First-principles data

hexagonal TaN (P6̄m2), Ga replacing N, rich limits set by the pure elements or spontaneous vacancies, ignoring other compounds / r2SCAN (remark: not checked against measurements; may not be converged with the cell's size) / solution energy of Ga under Ta-rich conditions, relative to bulk Ga 5.96 eV / solution energy of Ga under N-rich conditions, relative to bulk Ga 8.61 eV
Nb-doped 2H-MoS₂ (P63/mmc) with 3.12% of Mo sites substituted (5.8×10²⁰ cm⁻³), bulk layered crystal, periodic array of neutral dopants, at the undoped r2SCAN+rVV10 lattice, no spin-orbit coupling / r2SCAN on r2SCAN+rVV10 geometries (remark: the same calculation in HSE06 missed its lab check) / calculated energy gap change due to doping, between the band edges of host character -0.033 eV
a-InGaO (In:Ga = 1:1), O atom (neighbours Ga at 1.90 Å (which has 5 O), In at 2.13 Å (5 O), In at 2.14 Å (6 O), In at 2.38 Å (7 O)), defect-free, quenched sample 8, 1 eV broadening, energy scale calibrated to ZnO's measured peak / r2SCAN with a full core hole (remark: such values missed their lab check; a learned potential made the glass) / photon energy at which the O K-edge absorption cross section first reaches 0.25 Mb 531.94 eV / center of mass of the O K-edge XAS spectrum between 528 and 548 eV 538.55 eV / O K-edge XAS peak position (1st of 2 peaks) 533.8 eV / energy of the 2nd of 2 maxima in the oxygen K-edge X-ray absorption spectrum 538.1 eV
theta-Al₂O₃ (C2/m), Si replacing Al adjacent to Si replacing Al, charge -1, spin 1/2, on the Al site with 4 O at a mean 1.77 Å and the Al site with 6 O at a mean 1.93 Å, about Cs symmetry, nucleus: Al with 4 O at 1.77 to 1.82 Å, 2.72 Å from the atom with the most spin, mean of 2 alike / HSE06 (remark: this charge is never the stable one; the isotropic part lacks core polarization) / isotropic component of the aluminum-27 hyperfine interaction 76.2 MHz / b(²⁷Al) = (A∥ − A_iso)/2 11.7 MHz
AlN (P6₃mc), ordered substitutional alloy with Y occupying 1/4 of the Al sites, wurtzite structure, neutral Al3YN4 cell of symmetry P3m1, Y fills whole (0001) planes / r2SCAN (remark: a plane has slipped, so the cell is no longer wurtzite) / mean lattice parameter ⟨a⟩ (host-cell basis) 3.208 angstrom / average lattice parameter c referred to the host unit cell 5.265 angstrom
aqueous conversion of [V(C2H5NO2)(OH)(H2O)4]²⁺ (octahedral, triplet, ligand bound by 1 carboxyl O, protonated at amine N) to [V(C2H4NO2)(H2O)4]²⁺ (octahedral, triplet, ligand bound by 1 amine N and 1 carboxyl O), balanced by liquid water; ligand, in any protonation state: glycinate / ωB97M-V/SMD//B3LYP-D4 with no outer waters (remark: not checked against measurements) / standard Gibbs free energy change at 25 °C 11.2 kJ mol⁻¹
a-HfO₂/a-InGa₃Zn₂O₈ stack, added Al atom (bonded to 5 O at 1.80 to 1.94 Å; 1.2 Å into the amorphous InGa3Zn2O8 from the interface) at Al on Ga's site with added H (charge +1; 1.4 Å into the amorphous InGa3Zn2O8 from the interface) in a stack / HSE06 (remark: one small model of the interface) / IAO partial charge on Al in the ground state 1.19 e
the aqueous cleavage of the Si-N bond of Si(OH)3-NHSiH3 (a cluster model of silicon nitride) by F⁻, 4 further explicit waters, etchant at 1 mol/L, associative path / r2SCAN-D4/SMD//B3LYP-D4 (remark: this method missed its lab check) / product-complex free energy at 25 °C, referenced to the free reactants -21.9 kJ mol⁻¹
wurtzite GaN (P63mc), As on N's site next to F on N's site, net spin 1 μB at charge +1 and 0 μB at charge 0 / DD-r2SCAN (remark: one charge is never the lowest (negative U)) / donor level (+1/0) above Ev 2.21 eV / donor level (+1/0) below Ec 1.48 eV
HI adsorbed on Ir(111) with an Cl precoverage of 7.8 nm⁻², 1.03 nm² cell / r2SCAN+rVV10//rev-vdW-DF2 (remark: the same calculation in rev-vdW-DF2 missed its lab check on clean surfaces; the layer rearranges into a higher form than its reference, and a lower one may exist; an adsorbed state may be short-lived; the search may have missed a lower arrangement of the layer) / adsorption energy penalty vs. the clean surface (positive = weaker binding) 0.36 eV
β-Si₃N₄(0001) with 6.0 NH₂/nm² and 6.0 NH/nm², band of the rock of NH2 bonded to Si (mixed with the motion of the slab's own bonds; 7 modes per cell) at the reacting site before the step N-H* + MoCl5 → N-MoCl4* + HCl, 1.5 nm² cell / PBEsol (remark: not checked against measurements; rough, from few k-points) / sum of the two in-plane components of the infrared intensity per cell 980 km/mol
gaseous InMe2(OMe), name: methoxodimethylindium / binary-encounter-Bethe (BEB) theory on Hartree-Fock orbitals with an ωB97M-V threshold (remark: not checked against measurements) / total electron-impact ionization cross section Q_ion(10 eV) 0.221 Å² / total electron-impact ionization cross section Q_ion(12 eV) 0.945 Å² / total electron-impact ionization cross section Q_ion(15 eV) 2.16 Å²
low-density amorphous InGaZnO₄ (4.75 g/cm³), metal with a share of the trapped electrons at an O vacancy (charge 0) / LAK on r2SCAN geometries (remark: such values missed their lab check; a learned potential made the glass; some sites aren't minima in HSE06; some sites include a lasting rearrangement of the glass) / average magnitude of C_Q(⁷¹Ga) over 18 such Ga sites 18.6 MHz / smallest magnitude of the ⁷¹Ga quadrupole coupling constant C_Q over 18 sites where the metal is Ga 9.8 MHz / largest magnitude of the ⁷¹Ga quadrupole coupling constant C_Q over 18 sites where the metal is Ga 27.6 MHz / std. dev. (1σ) of abs(C_Q) for ⁷¹Ga over 18 sites where the atom is Ga 6.3 MHz
gas-phase silylation W((CH3)3CN)2(N(CH3)2)2 + SiH4 → W((CH3)3CN)2(N(CH3)2)(SiH3) + HN(CH3)2 / transition-state theory with Eckart tunneling on ωB97M-V//ωB97X-D3(BJ) (remark: not checked against measurements) / log10 of the bimolecular rate constant in cm³/(molecule·s) at 100 °C (high-pressure limit) -33.2 / log10 of the bimolecular rate constant in cm³/(molecule·s) at 200 °C (high-pressure limit) -29.0 / log10 of the bimolecular rate constant in cm³/(molecule·s) at 300 °C (high-pressure limit) -26.2 / log10 of the bimolecular rate constant in cm³/(molecule·s) at 400 °C (high-pressure limit) -24.2
a-InGaO (In:Ga = 1:2), O atom (bonded to 2 In and 1 Ga; 3.77 Å from the defect) at interstitial H (charge +1; as a hydroxyl; nearest metals Ga at 2.4 Å, Ga at 2.5 Å, In at 2.5 Å, Ga at 2.6 Å and In at 2.8 Å) / HSE06 on r2SCAN geometries (remark: such values missed their lab check; a learned potential made the glass) / ¹⁷O quadrupolar coupling constant C_Q 4.37 MHz
glassy Ga₂O₃, one Ne atom, at one cell's bottleneck, in a ring of 5 Ga and 5 O atoms, centred 1.47 Å from the nearest atom of the undisturbed glass, closest contact Ne to O 2.34 Å / rev-vdW-DF2 on r2SCAN+rVV10 geometries (remark: not checked against measurements; a learned potential made the glass; bonds of the glass change) / ETS − E_gas for permeation (TS: highest point of the easiest path through the glass, gas: free-gas reference state) 2.50 eV / migration barrier from the lowest-energy site to the highest saddle point on the most favorable path through the glass 1.93 eV